Simulation summary

r2SCAN on HSE06 geometries predicts that zinc at a substitutional site next to aluminum at a substitutional site in silicon-I (charge 0, spin 1/2, about Cs symmetry, nucleus: Si with 3 Si at 2.34 to 2.37 Å and 1 Al at 2.41 Å, 4.52 Å from the atom with the most spin, mean of 2 alike) (remark: the cell is far too small for this state) has a net spin on the atom (in its Voronoi cell) of 0.022 electrons.